We ran PBEsol on rescaled r2SCAN geometries on a freestanding 1.77-nm-thick (001)-oriented thin film of NbAs (#109) (12 atomic planes, different top and bottom terminations (top: Nb), ordered array of 8.3 O adatoms per nm² on the upper surface, at 300 K, current flow in the poorer-conducting in-plane ⟨100⟩ direction) (remark: not checked against measurements) and found that its ballistic conductance per width is 5.43 G₀/nm, its ballistic conductance per cross-sectional area is 0.240 ×10¹⁵ S/m², its ratio to the bulk's ballistic conductance per area is 4.42, its ratio to the bulk's conductivity (at the same constant relaxation time) is 3.65 and its ratio to the clean film's ballistic conductance (along the same crystal direction) is 0.710.
We ran r2SCAN+rVV10//rev-vdW-DF2 on the O-transfer step from adsorbed OBO to the Ir(211) surface, OBO* → BO* + O* (remark: the same calculation in rev-vdW-DF2 missed its lab check; the barrier may be too low, as DFT didn't follow the whole path) and found that its activation barrier from the adsorbed reactant is 1.06 eV.
We ran transition-state theory on r2SCAN+rVV10 on the reaction Mo(CO)6 → Mo(CO)5* + CO on a-Si<sub>3</sub>N<sub>4</sub> with 4.3 F/nm² and 4.3 NH/nm² (surface cell area 1.16 nm², p = 10 Pa) (remark: this method missed its lab check on sticking probabilities; its edge-sharing tetrahedra may be unusually reactive; one patch of a glass that a learned potential made; the slab has a lower form) and found that its log10 of the net rate per site in s⁻¹, ignoring competing reactions (150 °C) is -9.6, its log10 of the net rate per site in s⁻¹, ignoring competing reactions (250 °C) is -7.7, its log10 of the net rate per site in s⁻¹, ignoring competing reactions (350 °C) is -6.4 and its log10 of the net rate per site in s⁻¹, ignoring competing reactions (450 °C) is -5.5.
When gaseous Cu(acac)(NH3) (name: (acetylacetonato)(ammine)copper) is calculated with B2GP-PLYP-D3(BJ)//ωB97X-D3(BJ) (remark: not checked against measurements; the double hybrid and the other functionals disagree), the vertical ionization energy is 7.78 eV and the adiabatic ionization energy is 7.23 eV.
When ZrCp(NMe2)3 adsorbed on hydroxylated wurtzite ZnO(10-10), with 3.0 terminal OH, 3.0 bridging OH and 3.0 H2O per nm² (coverage 0.75 per nm², reacted: ZrC11H24N3 (with H from the surface, on O)) is calculated with r2SCAN+rVV10 (remark: not checked against measurements; other products may be lower), the reactive adsorption energy from the gas (negative if exothermic) is -1.74 eV.
When the reaction Ru(tmm)(CO)3 → Ru(tmm)(CO)2* + CO (Ru(tmm)(CO)3 = tricarbonyl(trimethylenemethane)ruthenium) on amorphous Al2O3 with 7.2 OH per nm² (1.11 nm² cell) is calculated with HSE06-D3(BJ)//r2SCAN+rVV10 (remark: not checked against measurements; one patch of a glass that a learned potential made; the slab has a lower form), the reaction energy (from the separated reactants to the adsorbed products) is 0.13 eV, the reaction energy (from the separated reactants to the separated products) is 0.47 eV and the desorption energy of the gaseous product is 0.34 eV.
We ran r2SCAN+rVV10 on a Sn atom (in C6H20HfN3O3Sn; bonded to 3 O and N, and to 2 O of the surface) of the adsorbed product of the step Sn-O-H* + Hf(NMe2)4 → Sn-O-Hf(NMe2)3* + HNMe2 (earlier: SnCl4 binds at O-H and loses Cl as HCl, then H2O replaces the grafted group's Cl with OH, releasing HCl (three times)) on hydroxylated α-cristobalite SiO<sub>2</sub>(101) (single silanols, 4.9 OH/nm²) (at a coverage of 0.61/nm²) (remark: the product may have lower forms) and found that its shortest bond length Sn-O is 2.00 Å, its longest bond length Sn-O is 2.09 Å, its bond length Sn-N is 2.22 Å, its shortest bond length Sn-O (to the surface) is 1.97 Å, its longest bond length Sn-O (to the surface) is 2.28 Å and its height above the adsorbate-free surface's top heavy atom is 1.1 Å.
We ran DFT (r2SCAN) on a free-standing [110] NW (diameter 0.47 nm) of NiSi<sub>2</sub> (#225) (longitudinal transport at 300 K, one 5-atom Ni<sub>2</sub>Si<sub>3</sub> unit per period) (remark: not checked against measurements; magnetic here, unlike the bulk, perhaps spuriously; its moments gain little, and may vanish with more k-points) and found that its ballistic conductance (Fermi level shifted by -0.2 eV) is 3.19 G₀, its ballistic conductance (Fermi level shifted by -0.1 eV) is 2.69 G₀, its ballistic conductance (Fermi level shifted by +0.1 eV) is 2.23 G₀ and its ballistic conductance (Fermi level shifted by +0.2 eV) is 1.36 G₀.
We ran LAK on r2SCAN geometries on an O atom (neighbours Ga at 1.87 Å (which has 3 O), Ga at 1.97 Å (5 O), Zn at 2.06 Å (4 O), Zn at 2.35 Å (4 O); 2.5 Å from the defect) at an O vacancy (charge +1; the missing O was bonded to 2 Ga and 1 Zn; nearest metals Ga at 1.6 Å, Zn at 2.2 Å, Ga at 2.7 Å, Zn at 2.9 Å and Ga at 3.4 Å) in non-crystalline In–Ga–Zn oxide with [In]:[Ga]:[Zn] = 2:1:2 (remark: a learned potential made the glass; this form is never the stable one in HSE06) and found that its net s spin on the atom (in its PAW sphere) is 0.005 electrons and its net p spin on the atom (in its PAW sphere) is 0.049 electrons.
We ran r2SCAN+rVV10 on a free-standing (001) slab of tetragonal (P42/nmc) HfO<sub>2</sub> with 6 cation layers (indices based on a 3.6 × 3.6 × 5.2 Å unit cell, Cl substituted for 1 O per 25 Å² on each face, 2 Cl per O removed) (remark: not checked against measurements; the film left that phase as it relaxed, and what it became depends on the search) and found that its effective coordination number in cation layer 1 (counted from the face with the higher vacuum level) is 5.5, its effective coordination number in cation layer 2 (counted from the face with the higher vacuum level) is 6.5, its effective coordination number in cation layer 3 (counted from the face with the higher vacuum level) is 6.7, its effective coordination number in cation layer 4 (counted from the face with the higher vacuum level) is 6.7, its effective coordination number in cation layer 5 (counted from the face with the higher vacuum level) is 6.8 and its effective coordination number in cation layer 6 (counted from the face with the higher vacuum level) is 5.4.
We ran DFT (PBEsol) on atomic sulfur adsorbed on the (111) surface of Ag (#225) (unreconstructed vicinal (557), A-type steps, 14.1 Å terraces, one S per 8.6 Å of step, S in an fcc site at the step, bound to 1 edge and 2 terrace Ag atoms) and found that its height above the unrelaxed step edge is 1.62 Å, its offset from the unrelaxed step edge towards the lower terrace is -1.48 Å and its shortest S-Ag distance is 2.39 Å.
When InMe3 adsorbed on bare TiN(111), ending in Ti (coverage 1.08 per nm², reacted: split into InCH3 (on Ti) and 2 × CH3 (on Ti), 2 In-C bonds opened) is calculated with r2SCAN+rVV10 (remark: may include a change of the slab's magnetic state; the slab's magnetism is unchecked; the slab's magnetism is probably much exaggerated), the shortest bond from adsorbate In to surface Ti is 2.84 Å, the shortest bond from adsorbate C to surface Ti is 2.34 Å and the shortest bond from adsorbate H to surface Ti is 2.19 Å.
When a (301) slab of RuAl (#221) (unreconstructed, vicinal to Al-ended (100), lowest-energy edge termination in PBEsol at midway chemical potentials, whose least coordinated atom is Al with 6 neighbours, with 0.5 more Al atoms per period than the crystal and its terraces would have) is calculated with RPBE on rescaled PBEsol geometries (remark: not checked against measurements), the surface energy (chemical potentials midway between the pure elements' limits) is 1.58 J/m2.
When the 12 O atoms (those within 4 Å of the defect) at an O vacancy holding one H (charge -1; as H on metal; the missing O was bonded to 1 In, 1 Ga and 2 Zn; nearest metals Zn at 1.9 Å, Ga at 1.9 Å, In at 2.2 Å, Zn at 2.3 Å and Zn at 3.4 Å) in non-crystalline In–Ga–Zn oxide with [In]:[Ga]:[Zn] = 5:1:6 is calculated with DFT (r2SCAN) (remark: not checked against measurements; a learned potential made the glass; it may ionize in a larger cell; metals trap two of the electrons, and in HSE06 such forms are almost never as stable as charge +1; without the cell's charged background, about 0.2 eV higher per unit of positive charge), the mean initial-state O 1s binding-energy shift (relative to the same atoms without the defect) is -0.05 eV.
We ran ωB97M-V/C-PCM//B3LYP-D4 on Ta-O bond breaking by HF(aq) plus H<sub>3</sub>O⁺(aq) in Ta<sub>2</sub>O<sub>5</sub> modeled as a TaO(OH)<sub>2</sub>-OTaO(OH)<sub>2</sub> cluster (pathway via initial coordination of the entering group to the metal, an alternative to the lowest one located, 3 additional explicit waters, preassembled etchant at 1 mol/L) (remark: this method missed its lab check; the metal has fewer neighbors than in many solids, so may react far more easily than its film; the metal may hold too few waters; ωB97M-V's barriers on metals are below measured ones; forms with a further bridge, which can be much lower, were left out) and found that its Gibbs energy barrier at 25 °C (largest rise from the reactants or any minimum reached first) is 96.5 kJ/mol.
We ran ωB97M-V//ωB97X-D3(BJ) on gaseous SnF4(AsH3) (name: (arsine)tetrafluorotin) (remark: not checked against measurements) and found that its vertical ionization energy is 11.72 eV, its adiabatic ionization energy (the cation is in loosely held pieces) is 9.74 eV, its vertical electron affinity is 0.78 eV, its adiabatic electron affinity (the anion is in loosely held pieces) is 2.24 eV and its anion vertical detachment energy (the anion is in loosely held pieces) is 4.15 eV.
We ran hybrid DFT (HSE06) on a Gd dopant on an In site in InAl<sub>7</sub>N<sub>8</sub> (#8) (atomically ordered alloy) (remark: the host's gap may be too narrow; 4f levels left out) and found that its transition level above valence band (+1/0) is 0.38 eV and its transition level below conduction band (+1/0) is 4.17 eV.
We ran LAK on r2SCAN geometries on an In atom (with a share of the trapped electrons; neighbours O at 2.13, 2.18, 2.24 and 2.26 Å; nearest metal In at 2.81 Å; 3.74 Å from the defect) at interstitial H (charge -1; as a hydroxyl; nearest metals Zn at 2.3 Å, In at 2.5 Å, In at 2.6 Å, In at 3.0 Å and Ga at 3.5 Å) in reduced-density amorphous InGaZnO<sub>4</sub> (ρ = 5.53 g cm⁻³) (remark: such values missed their lab check, which had only other elements; a learned potential made the glass; metals trap two of the electrons, and in HSE06 such forms are almost never as stable as charge +1; includes a lasting rearrangement of the glass; the sign means little, as η is near 1) and found that its quadrupole coupling C_Q of ¹¹⁵In is -199 MHz and its field-gradient asymmetry η is 0.92.
We ran RPBE on rescaled rev-vdW-DF2 geometries on P in place of one Si atom 5.3 Å below the Si-terminated ZrSi2(021) surface (axes c < a < b) (remark: the same calculation in rev-vdW-DF2 missed its lab check on pure metals) and found that its substitution energy (P taken from gaseous PH3 minus 3/2 H2, Si returned to solid Si) is -0.10 eV.
We ran DFT (r2SCAN) on an O atom (bonded to 2 In and 2 Zn; 3.95 Å from the defect) at an O vacancy holding two H (charge +2; as one H on metal and a hydroxyl; the missing O was bonded to 2 In and 1 Zn; nearest metals Zn at 1.9 Å, In at 2.0 Å, In at 2.3 Å, In at 3.2 Å and In at 3.4 Å) in a-In-Zn-O (cation ratio In:Zn = 1:1) (remark: such values missed their lab check; a learned potential made the glass) and found that its quadrupole coupling C_Q of ¹⁷O is 2.62 MHz and its field-gradient asymmetry η is 0.18.
When gaseous MoCl4(NEt2) (name: tetrachloro(diethylamido)molybdenum) is calculated with ωB97X-D3(BJ), the shortest Mo-Cl distance (center to ligand) is 2.253 Å, the longest Mo-Cl distance (center to ligand) is 2.330 Å, the Mo-N distance is 1.821 Å, the smallest Cl-Mo-Cl angle is 87 degrees, the largest Cl-Mo-Cl angle is 169 degrees and the smallest Cl-Mo-N angle is 95 degrees.
We ran B2GP-PLYP-D3(BJ)//ωB97X-D3(BJ) on the gas-phase dissociative electron attachment e⁻ + InH3(C2H4) → InH2(C2H4) + H⁻ (remark: not checked against measurements) and found that its thermochemical threshold energy at 0 K is 2.41 eV.
When gaseous WF5(NH2)⁻ (doublet, anion of: amidopentafluorotungsten) is calculated with ωB97X-D3(BJ), the zero-point energy is 0.986 eV.
We ran r2SCAN+rVV10 on an orthorhombic (Pca2_1) HfO<sub>2</sub>(001) ferroelectric capacitor with Re(0001) electrodes at zero bias (t = 8 cation layers, hcp Re strained to film, monodomain, abrupt interfaces, P = 0 for cubic fluorite) (remark: not checked against measurements; the electrode is strained by up to 5.3%) and found that its out-of-plane electric field in the film (negative if it opposes the polarization) is 6.1 MV/cm.
We ran HSE06 on r2SCAN geometries on a Zn atom (neighbours O at 1.86, 1.90 and 2.01 Å; nearest metal Zn at 2.76 Å; 1.89 Å from the defect) at an O vacancy (charge +1; the missing O was bonded to 1 In and 3 Zn; nearest metals Zn at 1.7 Å, Zn at 1.7 Å, Zn at 1.9 Å, In at 2.4 Å and Ga at 3.6 Å) in non-crystalline In–Ga–Zn oxide with [In]:[Ga]:[Zn] = 1:1:4 (remark: not checked against measurements; a learned potential made the glass; the isotropic part lacks core polarization; this form is never the stable one in HSE06) and found that its isotropic ⁶⁷Zn hyperfine coupling is 36.5 MHz, its principal ⁶⁷Zn hyperfine value (smallest in size) is 25.8 MHz, its principal ⁶⁷Zn hyperfine value (middle in size) is 35.5 MHz and its principal ⁶⁷Zn hyperfine value (largest in size) is 48.3 MHz.
We ran scalar-relativistic Hartree-Fock on an isolated neutral Al–Co atom pair (energies in the center-of-mass system, collision at zero impact parameter, lowest state found) (remark: not checked against measurements) and found that its distance of closest approach (at 3 eV) is 1.864 Å, its distance of closest approach (at 10 eV) is 1.477 Å, its distance of closest approach (at 30 eV) is 1.160 Å, its distance of closest approach (at 100 eV) is 0.886 Å, its distance of closest approach (at 300 eV) is 0.663 Å and its distance of closest approach (at 1000 eV) is 0.443 Å.
When the jump of one solute Ge atom into a neighboring Au vacancy in Au (Fm-3m) (2.92 Å jump with fractional vector 0, 0.5, 0.5) is calculated with PBEsol + a wind-force scattering model (remark: the same calculation in r2SCAN missed its lab check), the electron-wind coefficient K, the wind's effective charge times the resistivity (negative if pushed along the electron flow) (current along the jump) is -353 μΩ cm.
We ran PBEsol + Landauer transport on Co substituting for Ni at the Σ3 (112)[1-10] symmetric tilt grain boundary in CsCl-type NiAl (1.24 solute atoms per nm²) (remark: the same calculation in r2SCAN missed its lab check on pure metals' clean boundaries; the solute hardly binds there; the solute's site lies off the boundary plane; the functionals differ widely on the added resistance; what a magnetic solute adds depends strongly on the functional; the functionals differ on the solute's moment; may not be converged; its magnetic state is unsure) and found that its specific resistance of one spin channel alone (spin up) is 0.635 fΩ m² and its specific resistance of one spin channel alone (spin down) is 0.635 fΩ m².
We ran r2SCAN+rVV10 on Mg-doped, O-deficient tetragonal Hf<sub>0.5</sub>Zr<sub>0.5</sub>O<sub>2</sub> (P42/nmc) with Mg on 3.12% of cation sites and compensating vacancies on 1.56% of O sites (epitaxially strained to the (001) plane of the polar phase at 0% biaxial strain, in its own lowest-energy orientation, single Zr<sub>16</sub>Hf<sub>15</sub>MgO<sub>63</sub> SQS) and found that its volume per cation site is 33.43 Å³ and its mean in-plane stress (positive if tensile) is 0.9 GPa.
When the reaction AlCpCl2* → AlCl2* + (Cp)* on Al-terminated γ-TiAl(110) is calculated with harmonic transition-state theory on RPBE//rev-vdW-DF2, the log10 of the forward rate constant in s⁻¹ (200 °C) is 8.8, the log10 of the forward rate constant in s⁻¹ (300 °C) is 9.5, the log10 of the forward rate constant in s⁻¹ (400 °C) is 10.0, the log10 of the backward rate constant in s⁻¹ (300 °C, per site at unit coverages) is 8.4 and the log10 of the reaction probability per collision from the gas (300 °C) is -1.3.
When adsorbed Ta cluster of size n = 3 on an isolated MoS<sub>2</sub> monolayer with a 1/16 fraction of S vacancies in its top S plane (energetically preferred 3D or upright adsorption geometry) is calculated with r2SCAN+rVV10, the shortest Ta-Ta distance within the cluster is 2.32 Å, the shortest distance to a surface S atom is 2.39 Å, the net Bader charge on the cluster is 1.51 e, the net Hirshfeld spin moment on the cluster is 0.9 μB and the adhesion energy against the free cluster frozen in this shape (positive if bound) is 7.77 eV.
We ran r2SCAN+rVV10 on P21/c-phase HfO<sub>2</sub> with 3.12% of the cation sites taken by Al and 1.56% of the anion sites taken by F (zero stress, one Hf<sub>31</sub>AlO<sub>63</sub>F special quasirandom structure (SQS)) (remark: not checked against measurements) and found that its energy relative to the polar Pca21 phase is -43.6 meV per formula unit.